Calculated properties

1. YPtPb (F-43m, cubic): GGA-PBEsol density 11.06 g/cm³, states at Fermi level 1.04 per eV per atom
2. CsNd2CuSe3S (Cmcm, orthorhombic): HSE density 5.49 g/cm³, energy above competing phases 23 meV/atom
3. Ba7MgIr8F48 (P1): r²SCAN density 6.24 g/cm³, energy above competing phases 23 meV/atom, cohesive energy 4.47 eV/atom
4. Re5CoN2 (Pmm2, orthorhombic): r²SCAN density 17.95 g/cm³, cohesive energy 6.46 eV/atom, states at Fermi level 0.413 per eV per atom
5. Ac2C2N (C2/m, monoclinic): r²SCAN density 8.19 g/cm³, energy above competing phases 40 meV/atom, cohesive energy 6.04 eV/atom, states at Fermi level 0.30 per eV per atom
6. NbReO6 (P21, monoclinic): r²SCAN+rVV10 density 5.80 g/cm³, energy above competing phases 79 meV/atom, cohesive energy 6.12 eV/atom
7. YBiO3 (R3c, rhombohedral): r²SCAN density 7.23 g/cm³, energy above competing phases 65 meV/atom, cohesive energy 5.52 eV/atom
8. Nd2CoO4 (I4/mmm, tetragonal): HSE density 7.06 g/cm³, energy above competing phases 53 meV/atom
9. NaTi9Ta4NS25 (P1): r²SCAN density 3.75 g/cm³, energy above competing phases 30 meV/atom, cohesive energy 5.25 eV/atom, states at Fermi level 0.38 per eV per atom
10. Zr5AgIn2 (Cmmm): r²SCAN density 7.56 g/cm³, energy above competing phases 68 meV/atom, cohesive energy 4.74 eV/atom, states at Fermi level 0.77 per eV per atom
11. NaBe6Sc4Si12O36 (P6/m): r²SCAN density 2.67 g/cm³, energy above competing phases 30 meV/atom, cohesive energy 6.48 eV/atom, states at Fermi level 0.09 per eV per atom
12. TaPd24Cu2Zn10Al11 (P-3m1, trigonal): r²SCAN density 9.33 g/cm³, energy above competing phases 37 meV/atom, cohesive energy 4.19 eV/atom, states at Fermi level 0.39 per eV per atom
13. Rb2Zr9N9 (P4/nmm, tetragonal): r²SCAN+rVV10 density 4.82 g/cm³, energy above competing phases 118 meV/atom, cohesive energy 6.63 eV/atom, states at Fermi level 0.40 per eV per atom
14. ZnBeSiO4 (R3c, rhombohedral): r²SCAN density 2.82 g/cm³, cohesive energy 5.55 eV/atom
15. Sr3MgZrO6 (R-3c, rhombohedral): r²SCAN density 4.92 g/cm³, energy above competing phases 95 meV/atom, cohesive energy 5.87 eV/atom
16. LiCaZnSiC6 (Cm, monoclinic): r²SCAN density 2.73 g/cm³, cohesive energy 5.71 eV/atom, states at Fermi level 0.172 per eV per atom
17. NaCuIn2S4 (I-42m, tetragonal): r²SCAN+rVV10 density 3.96 g/cm³, energy above competing phases 71 meV/atom, cohesive energy 3.66 eV/atom
18. MgAl2GeAs4 (Pmn21): r²SCAN+rVV10 density 3.97 g/cm³, energy above competing phases 17 meV/atom, cohesive energy 3.67 eV/atom
19. ZrRuTe (P4/nmm, tetragonal): r²SCAN density 7.55 g/cm³, energy above competing phases 384 meV/atom, cohesive energy 5.19 eV/atom, states at Fermi level 0.58 per eV per atom
20. Na18PtV5Cl36 (P2): HSE density 2.30 g/cm³, energy above competing phases 26 meV/atom
21. Cs2HfTe3 (Cmcm, orthorhombic): r²SCAN+rVV10 density 5.23 g/cm³, energy above competing phases -17 meV/atom, cohesive energy 3.85 eV/atom
22. CaNi4B4 (P42/n, tetragonal): r²SCAN density 5.66 g/cm³, energy above competing phases 50 meV/atom, cohesive energy 5.38 eV/atom, states at Fermi level 0.45 per eV per atom
23. Ba8Zr5W2O24 (Cmmm, orthorhombic): r²SCAN density 6.55 g/cm³, energy above competing phases 47 meV/atom, cohesive energy 6.61 eV/atom
24. MgAlGeN3 (Cc, monoclinic): r²SCAN density 4.07 g/cm³, energy above competing phases 3 meV/atom, cohesive energy 4.95 eV/atom
25. SrCu9In2 (P4/mbm, tetragonal): r²SCAN density 8.21 g/cm³, energy above competing phases 64 meV/atom, cohesive energy 3.56 eV/atom, states at Fermi level 0.36 per eV per atom
26. γ-Ba4Ta2O9 (P63/m, hexagonal): r²SCAN density 6.59 g/cm³, energy above competing phases -15 meV/atom, cohesive energy 6.52 eV/atom
27. CaHfGeO5 (C2/c, monoclinic): r²SCAN density 5.81 g/cm³, energy above competing phases 0 meV/atom, cohesive energy 6.33 eV/atom
28. Sn2O2Br (I4/mmm, tetragonal): r²SCAN+rVV10 density 6.37 g/cm³, energy above competing phases 163 meV/atom, cohesive energy 4.08 eV/atom, states at Fermi level 0.36 per eV per atom
29. SrLa2Y9Zn2S10 (P4/nmm, tetragonal): r²SCAN density 4.86 g/cm³, energy above competing phases 34 meV/atom, cohesive energy 5.27 eV/atom, states at Fermi level 0.34 per eV per atom
30. Sc3AlO6 (R3): r²SCAN density 3.97 g/cm³, energy above competing phases 69 meV/atom, cohesive energy 6.92 eV/atom
31. Mg2PdO4 (P4122, tetragonal): r²SCAN density 4.79 g/cm³, energy above competing phases -19 meV/atom, cohesive energy 4.65 eV/atom
32. Mg2Pt13Ag5 (R3m): r²SCAN density 16.59 g/cm³, energy above competing phases 36 meV/atom, cohesive energy 4.83 eV/atom, states at Fermi level 0.75 per eV per atom